DFT results

Compound, Space group, Theory, Result, observed
Y4ZrRu2N (yttrium zirconium ruthenium nitride), "C2/c, #15", r2SCAN meta-GGA, mass per unit volume 6.48 g/cm^3; E_compound − E_competing phases 86 meV/atom; cohesive energy 5.67 eV/atom; density of states at the Fermi energy 0.54 per eV per atom, -
GeP2, "P-3m1, #164", optB86b-vdW, mass per unit volume 4.54 g/cm^3; E_compound − E_competing phases 158 meV/atom; density of states at the Fermi energy 0.43 per eV per atom, -
GdAu3O6 (gadolinium gold oxide), "P-1, #2", r2SCAN meta-GGA, mass per unit volume 10.20 g/cm^3; E_compound − E_competing phases 16 meV/atom; cohesive energy 4.23 eV/atom, -
O1-NiO2, "P-3m1, #164", r²SCAN+U+rVV10, mass per unit volume 5.21 g/cm^3; E_compound − E_competing phases 156 meV/atom, -
Ca2Sn2Te3Se, P4mm, r²SCAN+rVV10, mass per unit volume 5.27 g/cm^3; cohesive energy 3.85 eV/atom, -
B16CaCrDy3Mn3, "Pm, #6", r2SCAN meta-GGA, mass per unit volume 6.54 g/cm^3; E_compound − E_competing phases 12 meV/atom, -
Y3ThN4 (yttrium thorium nitride), "Pm-3m, #221", r2SCAN meta-GGA, mass per unit volume 7.47 g/cm^3; E_compound − E_competing phases 13 meV/atom; cohesive energy 6.58 eV/atom; density of states at the Fermi energy 0.17 per eV per atom, -
Cu3MoO6 (copper molybdenum oxide), "P1, #1", r²SCAN+U, mass per unit volume 5.76 g/cm^3; E_compound − E_competing phases 88 meV/atom, -
CaP4, P21/c, r2SCAN meta-GGA, mass per unit volume 2.35 g/cm^3; E_compound − E_competing phases 12 meV/atom; cohesive energy 3.72 eV/atom, -
Bi2F4O, "P-1, #2", r²SCAN+rVV10, mass per unit volume 8.39 g/cm^3; E_compound − E_competing phases 27 meV/atom; cohesive energy 4.02 eV/atom, -
Fe8O9 (iron oxide), "P-1, #2", r²SCAN+U, mass per unit volume 5.47 g/cm^3; E_compound − E_competing phases 46 meV/atom, -
RbLi2I2Br, Imm2, r²SCAN+rVV10, mass per unit volume 3.45 g/cm^3; E_compound − E_competing phases 31 meV/atom, -
Cu2O (copper oxide), "Cmce, #64", r²SCAN+U, mass per unit volume 6.35 g/cm^3; E_compound − E_competing phases 71 meV/atom, "Cu2O (cuprite, Pn-3m): density = 6.1047 g/cm³ (299 K, X-ray density)"
Mg5ZnSb4 (magnesium zinc antimonide), "Pm, #6", r2SCAN meta-GGA, mass per unit volume 4.41 g/cm^3; E_compound − E_competing phases 21 meV/atom; cohesive energy 2.43 eV/atom, -
TaMo8Fe intermetallic, "P4mm, #99", r2SCAN meta-GGA, mass per unit volume 10.75 g/cm^3; cohesive energy 5.75 eV/atom; density of states at the Fermi energy 0.593 per eV per atom, -
CaBi6S4 (calcium bismuth sulfide), "P-3m1, #164", r2SCAN meta-GGA, mass per unit volume 7.07 g/cm^3; E_compound − E_competing phases 52 meV/atom; cohesive energy 3.10 eV/atom; density of states at the Fermi energy 0.09 per eV per atom, -
Hf10CuGa2Sb5 (hafnium copper gallium antimonide), "Cm, #8", r²SCAN+rVV10, mass per unit volume 12.16 g/cm^3; E_compound − E_competing phases -4 meV/atom; cohesive energy 5.70 eV/atom; density of states at the Fermi energy 0.41 per eV per atom, -
Li3LuAt6, C2, r²SCAN+rVV10, mass per unit volume 6.49 g/cm^3; E_compound − E_competing phases 33 meV/atom, -
Ti3WC4 (titanium tungsten carbide), "C2/m, #12", DFT (PBEsol), mass per unit volume 7.85 g/cm^3; E_compound − E_competing phases 16 meV/atom; density of states at the Fermi energy 0.30 per eV per atom, -
ScCoB2 (scandium cobalt boride), "Pnma, #62", r2SCAN meta-GGA, mass per unit volume 5.20 g/cm^3; E_compound − E_competing phases 28 meV/atom; cohesive energy 5.95 eV/atom; density of states at the Fermi energy 0.21 per eV per atom, -
Cs2AgAl3Te6 (cesium silver aluminum telluride), "C2/c, #15", r2SCAN meta-GGA, mass per unit volume 4.52 g/cm^3; E_compound − E_competing phases 0 meV/atom; cohesive energy 3.22 eV/atom, -
Cl2P4SeSi, "P2_1/c, #14", r²SCAN+rVV10, mass per unit volume 2.40 g/cm^3; E_compound − E_competing phases 44 meV/atom; cohesive energy 3.56 eV/atom, -
Fe2Pd, P4/mmm, r2SCAN meta-GGA, mass per unit volume 9.18 g/cm^3; E_compound − E_competing phases 15 meV/atom; cohesive energy 4.55 eV/atom; density of states at the Fermi energy 0.57 per eV per atom, -
MgSb2 (magnesium antimonide), "Pna2_1, #33", r²SCAN+rVV10, mass per unit volume 4.16 g/cm^3; cohesive energy 2.65 eV/atom, -
CuAlSi2As4, I-42m, r2SCAN meta-GGA, mass per unit volume 4.40 g/cm^3; E_compound − E_competing phases 33 meV/atom; cohesive energy 3.75 eV/atom, -
HfOS, I4/m, r²SCAN+rVV10, mass per unit volume 7.08 g/cm^3; E_compound − E_competing phases 100 meV/atom; cohesive energy 6.96 eV/atom, -
AlAsO4, "Cmcm, #63", r2SCAN meta-GGA, mass per unit volume 4.39 g/cm^3; E_compound − E_competing phases 34 meV/atom; cohesive energy 5.11 eV/atom, "AlAsO4 (alarsite, P3121): density = 3.32 g/cm³"
O2Si, "C2/m, #12", r²SCAN+U+rVV10, mass per unit volume 2.36 g/cm^3, O2Si (hexagonal): density = 2.65 g/cm³ (298 K)
Nb19Ge5 (niobium germanide), "Pmmm, #47", r2SCAN meta-GGA, mass per unit volume 8.54 g/cm^3; E_compound − E_competing phases 30 meV/atom; cohesive energy 6.19 eV/atom; density of states at the Fermi energy 1.12 per eV per atom, -
Ni3Zn3Ge4 (nickel zinc germanide), "Im-3m, #229", r2SCAN meta-GGA, mass per unit volume 7.55 g/cm^3; E_compound − E_competing phases 72 meV/atom; cohesive energy 3.51 eV/atom; density of states at the Fermi energy 0.27 per eV per atom, -
RuSi2Se2, P21/c, r²SCAN+rVV10, mass per unit volume 5.83 g/cm^3; E_compound − E_competing phases 286 meV/atom; cohesive energy 4.63 eV/atom, -
ZnNi4O6, Cmcm, r2SCAN meta-GGA, mass per unit volume 6.55 g/cm^3; E_compound − E_competing phases 80 meV/atom; cohesive energy 4.53 eV/atom; density of states at the Fermi energy 0.18 per eV per atom, -